{"compound": "COS", "space_group": "R3m", "method": "r2SCAN+rVV10", "net spin moment [μB/atom]": 0.00}
{"compound": "RbSc(CO3)2", "space_group": "R-3", "method": "DFT-r2SCAN", "net spin moment [μB/atom]": 0.00}
{"compound": "Y2Mg11Si (yttrium magnesium silicide)", "space_group": "P4/nmm", "method": "DFT-r2SCAN", "remark": "the magnetic order is undecided", "net spin moment [μB/atom]": 0.03}
{"compound": "TaVC", "space_group": "P3m1", "method": "DFT-r2SCAN", "net spin moment [μB/atom]": 0.00}
{"compound": "Y2Si2O7", "space_group": "C2/c", "method": "r2SCAN+rVV10", "net spin moment [μB/atom]": 0.00}
{"compound": "TlIn7Ga16N24", "space_group": "Pm", "method": "DFT-HSE06", "net spin moment [μB/atom]": 0.00}
{"compound": "Ba2Sc8Mg3Ir5 intermetallic", "space_group": "I4/mmm", "method": "DFT-r2SCAN", "net spin moment [μB/atom]": 0.00}
{"compound": "CaY4Bi5 intermetallic", "space_group": "I4/m", "method": "DFT-r2SCAN", "net spin moment [μB/atom]": 0.00}
{"compound": "Zr3Mn2Ge3 (zirconium manganese germanide)", "space_group": "Cmcm", "method": "DFT-r2SCAN", "net spin moment [μB/atom]": 0.00}
{"compound": "Ir4Si3Sb", "space_group": "P21/c", "method": "DFT-r2SCAN", "net spin moment [μB/atom]": 0.00}
{"compound": "Cu2MoO4 (copper molybdenum oxide)", "space_group": "Fddd", "method": "DFT-r2SCAN", "net spin moment [μB/atom]": 0.00}
{"compound": "SnTe2 (tin telluride)", "space_group": "I4/mcm", "method": "r2SCAN+rVV10", "net spin moment [μB/atom]": 0.00}
{"compound": "Na3PbNb4O12", "space_group": "Im-3", "method": "DFT-r2SCAN", "net spin moment [μB/atom]": 0.00}
{"compound": "MnRh2Zn intermetallic", "space_group": "Fm-3m", "method": "DFT-r2SCAN", "net spin moment [μB/atom]": 0.00}
{"compound": "SrLaAsS", "space_group": "R3m", "method": "r2SCAN+rVV10", "net spin moment [μB/atom]": 0.00}
{"compound": "Sr15SiO16", "space_group": "R3m", "method": "DFT-r2SCAN", "net spin moment [μB/atom]": 0.00}
{"compound": "Ba2PtAu2 intermetallic", "space_group": "Cmce", "method": "DFT-r2SCAN", "net spin moment [μB/atom]": 0.00}
{"compound": "K7Sc15S18 (potassium scandium sulfide)", "space_group": "P31m", "method": "r2SCAN+rVV10", "remark": "the magnetic order is undecided", "net spin moment [μB/atom]": 0.01}
{"compound": "LaPt intermetallic", "space_group": "P63/mmc", "method": "DFT-r2SCAN", "net spin moment [μB/atom]": 0.00}
{"compound": "CsGaTiGeO6", "space_group": "C2", "method": "DFT-r2SCAN", "net spin moment [μB/atom]": 0.00}
{"compound": "Re7Os intermetallic", "space_group": "Fm-3m", "method": "DFT-r2SCAN", "net spin moment [μB/atom]": 0.00}
{"compound": "Hg3Hf6N4", "space_group": "R-3m", "method": "DFT-r2SCAN", "net spin moment [μB/atom]": 0.00}
{"compound": "Gd7AlV8O32 (gadolinium aluminum vanadium oxide)", "space_group": "Fmm2", "method": "DFT-HSE06", "remark": "the magnetic order is undecided", "net spin moment [μB/atom]": 0.15}
{"compound": "MgZrAl2 intermetallic", "space_group": "P4/mmm", "method": "DFT-r2SCAN", "net spin moment [μB/atom]": 0.00}
{"compound": "NaZn3GaSe5 (sodium zinc gallium selenide)", "space_group": "P213", "method": "r2SCAN+rVV10", "net spin moment [μB/atom]": 0.00}
{"compound": "Na3CuMgMo3O12", "space_group": "Ia-3", "method": "DFT-r2SCAN", "net spin moment [μB/atom]": 0.00}
{"compound": "Be2SnSiN4", "space_group": "Pc", "method": "DFT-r2SCAN", "net spin moment [μB/atom]": 0.00}
{"compound": "Ni2VRe2AsO14", "space_group": "P-31c", "method": "r2SCAN+U+rVV10", "net spin moment [μB/atom]": 0.00}
{"compound": "Sc2Bi2N (scandium bismuth nitride)", "space_group": "P-3m1", "method": "DFT-r2SCAN", "net spin moment [μB/atom]": 0.00}
{"compound": "MgZn3AlAsS4", "space_group": "P1", "method": "DFT-r2SCAN", "net spin moment [μB/atom]": 0.00}
{"compound": "HfCdB (hafnium cadmium boride)", "space_group": "R-3m", "method": "DFT-r2SCAN", "net spin moment [μB/atom]": 0.00}
{"compound": "YSc2Rh intermetallic", "space_group": "Pnma", "method": "DFT-r2SCAN", "net spin moment [μB/atom]": 0.14}